[HSE06-D3(BJ)//r2SCAN+rVV10] a-Ta₂O₅ (4.7 OH/nm²), reaction O-H* + HfCp(OMe)3 → O-Hf(OMe)3* + CpH (HfCp(OMe)3 = (cyclopentadienyl)trimethoxohafnium), 1.27 nm² surface unit cell (remark: r2SCAN+rVV10 missed its lab check on barriers; one patch of a glass that a learned potential made; the slab has a lower form): apparent activation energy relative to the separated reactants = -1.19 eV
[r2SCAN meta-GGA] GaAs, Ta dopant on a Ga site, neutral defect with 2 unpaired electrons: Ta off-centering distance d_off = 0.00 Å
[PBE0-D3(BJ)] the gas-phase reaction Al(C2H5)2(EtCp) → Al(cyclo[C(CH2CH2)CHCHCHCH])(C2H5) + C2H6 (remark: the same calculation in ωB97M-V missed its lab check on main-group barriers): ΔH‡ at 298 K for one step = 188.7 kJ/mol, Eyring activation entropy at 298 K and 1 bar (single step) = -14 J/(mol K)
[PBE0-D3(BJ)/SMD//B3LYP-D4] aqueous-phase water attack that cleaves the Si-C bond of a low-k carbon-doped oxide model (the Si(OSiH₃)₃-CH₃ cluster), +3 explicit H2O, pure H2O, associative (remark: this method missed its lab check): relative Gibbs energy of the pre-reactive complex (25 °C, separated reactants as zero) = 26.9 kJ/mol, relative Gibbs free energy of TS1 (Si-O bond forming and 2 H transfers, 25 °C, separated reactants set to zero) = 114.1 kJ/mol, ΔG of TS2 vs. separated reactants (Si–C cleavage + H transfer, 25 °C) = 200.1 kJ/mol, Gibbs energy ΔG of the post-reactive complex relative to the reactants at infinite separation (25 °C) = -61.0 kJ/mol
[r2SCAN+rVV10//rev-vdW-DF2] Ni(dmap)2 adsorbed on Al/Ni-terminated NiAl(110), dmap: 1-dimethylamino-2-propoxide (remark: the same calculation in rev-vdW-DF2 missed its lab check): binding energy to the surface (negative if bound) = -2.50 eV, formation energy relative to Ni(s), CH₄(g), H₂O(g), NH₃(g) and H₂(g) = 8.32 eV
[HSE06 hybrid DFT] amorphous Al₂O₃/amorphous Si₃N₄ heterostructure, Si atom (bonded to 4 N at 1.68 to 1.73 Å; 4.8 Å into the amorphous Si3N4 from the interface) in a stack (remark: one small model of the interface): IAO-derived net atomic charge q(Si) in the ground state = 1.50 e
[optB88-vdW//rev-vdW-DF2] CH₂CHCCH* on Al/Rh-terminated RhAl(110) (remark: the same calculation in rev-vdW-DF2 missed its lab check on binding energies): Gibbs free energy change on adsorption (harmonic) at 200 °C and 10 Pa = -0.72 eV, Gibbs free energy change on adsorption (harmonic) at 300 °C and 10 Pa = -0.42 eV, Gibbs free energy change on adsorption (harmonic) at 400 °C and 10 Pa = -0.12 eV
[r2SCAN+rVV10] organosilicate glass (SiCOH) with one methyl group to three Si (modelled as Si30C10O55H30), one He atom, at one cell's lowest site, centred 3.09 Å from the nearest atom of the undisturbed glass, closest contact He to H 3.10 Å (remark: not checked against measurements; the glass is a bond-switching model): energy of solution from the gas phase (negative if energetically favourable) = -0.03 eV, change in zero-point energy on dissolution = 0.01 eV
[r2SCAN on r2SCAN+rVV10 geometries] bare Ru(0001), surface Ru atom (bonded to 9 Ru, and to C of the adsorbate; level with the adsorbate-free surface's top heavy atom; one of 3 alike) beside reacted HfCp2Me2 (split into C11H13Hf (on Ru) and CH3 (on Ru)), coverage 0.99 per nm² (remark: other products may be lower): Bader charge on Ru in the ground state = 0.07 e, atoms-in-molecules (AIM) charge on Ru with the core vacancy present and its charge counted = -0.21 e
[DFT-LDA] layered hexagonal (held flat) AlN with Mg on 25% of the cation sites and Ta on 12.5% of the cation sites, stress-free, one quasi-random Al30Mg12Ta6N48 cell (remark: not checked against measurements): unit-cell parameter a = 3.386 Å, c-axis lattice constant = 4.186 Å
[rev-vdW-DF2] reaction Ta((CH3)3CN)(N(CH3)2)2N* → Ta((CH3)3CN)(N(CH3)2)2* + N* on N-terminated ε-TaN(10-11) (remark: this method missed its lab check; no saddle was found on the path): ΔE_max of the proposed path vs. adsorbed reactant = 0.57 eV
[optB88-vdW//rev-vdW-DF2] loss of one Cl atom from adsorbed SiBr₂Cl₂ to the surface, forming SiBr₂Cl* and Cl*, on Si-terminated Mo₅Si₃(110) (remark: the same calculation in rev-vdW-DF2 missed its lab check): reaction barrier measured from the adsorbed reactant = 0.51 eV, E_TS − E(gas-phase reactant) = -0.08 eV
[scalar-relativistic Hartree-Fock] an isolated pair of neutral Al and Ar atoms, lowest electronic state found, head-on collision, by centre-of-mass energy (remark: not checked against measurements): distance of closest approach at 1 eV = 2.366 Å, distance of closest approach at 3 eV = 1.928 Å, distance of closest approach at 10 eV = 1.548 Å, distance of closest approach at 30 eV = 1.254 Å, distance of closest approach at 100 eV = 0.924 Å, distance of closest approach at 300 eV = 0.638 Å
[DFT (PBEsol)] Mo, diffusion of the W_Mo-v_Mo complex, path: the lowest for long-range travel (remark: a rival form or path lies close; this method missed its lab check): energy barrier to migration with the cell volume changed hydrostatically by -1.5% = 1.531 eV, energy barrier to migration with the cell volume changed hydrostatically by +1.5% = 1.539 eV, activation energy for migration in the most favorable orientation, (110) biaxial strain of -2% = 1.413 eV, activation energy for migration in the most favorable orientation, (110) biaxial strain of +2% = 1.422 eV, activation energy for migration in the most favorable orientation, uniaxially stressed along [100] to -1% strain = 1.528 eV, activation energy for migration in the most favorable orientation, uniaxially stressed along [100] to +1% strain = 1.531 eV
[DD-PBE0 on HSE06 geometries] beta-Si3N4 (P63/m), C on Si's site next to C on Si's site, charge -1, spin 1/2, about C1 symmetry, nucleus: Si with 4 N at 1.63 to 1.80 Å, 2.98 Å from the atom with the most spin (remark: this charge is never the stable one; the isotropic part lacks core polarization): ²⁹Si isotropic hyperfine coupling constant = -46.4 MHz, ²⁹Si anisotropic hyperfine parameter b (with A∥ = a + 2b) = -2.69 MHz
[r2SCAN meta-GGA] SiGe (F-43m) at a substitutional P doping level of 3.7×10²⁰ cm⁻³ (Si-site dopant fraction x = 1.56%), ordered alloy, neutral dopants in a periodic supercell, undoped r2SCAN lattice parameters, without SOC (remark: not checked against measurements): Fermi energy measured from the bottom of the conduction band = 0.136 eV
[r2SCAN meta-GGA] regular Si atom (as a self-trapping site) near the interface of monoclinic HfO2(001) on amorphous SiO2, site in the amorphous SiO₂ film, 0.6 Å off interface 1, CN = 4 (O) (remark: one site in one model; includes a wider rearrangement of the stack; the same calculation in HSE06 missed its lab check): (0/-2) charge transition level above the VBM of monoclinic HfO₂ = 4.39 eV
[r2SCAN ΔSCF] low-density a-InGaZnO₄ model with ρ = 5.24 g·cm⁻³, metal atom (of those within 4 Å) whose 1s level changes most at an O vacancy (charge +2) (remark: not checked against measurements; a learned potential made the glass; without the cell's charged background, about 0.2 eV higher per unit of positive charge; some sites aren't minima in HSE06; most sites include a lasting rearrangement of the glass): ΔE_B(Zn 2p) relative to the Zn average in the defect-free film (mean of 20 sites where the atom is Zn) = 0.59 eV, minimum Zn 2p core-level binding-energy shift over 20 Zn sites (relative to the Zn mean in the defect-free film) = -0.73 eV, Zn 2p core-level shift (CLS) from the mean Zn 2p BE of the defect-free film, maximum across the 20 sites that are Zn = 1.28 eV, avg. ΔBE(Zn 2p) (11 sites bonded to 3 O, vs. mean Zn BE of the defect-free film) = 0.80 eV, avg. ΔBE(Zn 2p) (9 sites bonded to 4 O, vs. mean Zn BE of the defect-free film) = 0.33 eV
[HISS + one-dimensional multiphonon theory with HSE06 coupling] 4H-SiC, Co dopant on a Si site, at the h site of Si, total magnetic moment 1 μ_B for q = 0 and 2 μ_B for q = -1, metastable configuration for q = -1 (remark: from an extrapolated curve; other routes probably dominate; such values missed their lab check badly, and real capture can be far faster): direct MPE hole capture cross section at 300 K (initial charge -1) = 2.2e-18 cm²
[PBE0-D3(BJ)/SMD//B3LYP-D4] the aqueous cleavage of the Ga-As bond of GaCl2(H2O)-AsH2 (a cluster model of GaAs) by HF, 3 further explicit waters, etchant at 1 mol/L, a path on which the metal first binds the new group (remark: this method missed its lab check; the metal has fewer neighbors than in many solids, so may react far more easily than its film; the metal may hold too few waters; ωB97M-V's barriers on metals are below measured ones): Gibbs free energy barrier at 25 °C (largest rise from the reactants or any preceding minimum) = 41.5 kJ/mol, log₁₀(k_TST/s⁻¹) per bond (25 °C, [etchant] = 1 M) = 5.5
[HSE06 hybrid DFT] tetragonal perovskite BaTiO₃, Co dopant on a Ba site (remark: the perfect host is probably unstable at 0 K; less sure for a partly filled d or f shell; the host's gap is unsure; this method missed its lab check): (0/+) charge transition level above the VBM = 1.57 eV, (0/+) charge transition level below the CBM = 1.79 eV
[rev-vdW-DF2//r2SCAN+rVV10] a-HfO₂ with 6.7 F/nm², reaction HfBr* + F* + SiBr4(g) → HfBr2* + SiFBr3(g) at a top Hf atom (originally bonded to 5 F and 1 O), surface unit cell of 1.19 nm² (remark: not checked against measurements; a state may be metastable; one patch of a glass that a learned potential made; the surface is metastable, as it has a lower form): reaction energy for uptake of the ligand = -0.15 eV
[B3LYP-D4/C-PCM] aqueous oxidation of the Si-Si bond of SiH2(OH)-SiH2BH3⁻ (a cluster model of boron-doped silicon) by HO2⁻, 3 additional explicit water molecules, 1 M etchant, stepwise oxidation (remark: this method missed its lab check; continuum solvation is poor at so high a charge): Gibbs free energy rise ΔG (25 °C, between the two barrier-defining points of ωB97M-V) = 50.3 kJ/mol
[r2SCAN+rVV10] wurtzite AlN doped with 8.33% B on the cation sites, cell and ions relaxed to zero stress, one Al₄₄B₄N₄₈ SQS cell, single ferroelectric domain: clamped-ion contribution to the piezoelectric constant e33 = -0.45 C m⁻², e33 (internal-strain contribution) = 1.84 C m⁻², frozen-ion elastic constant C33 = 494 GPa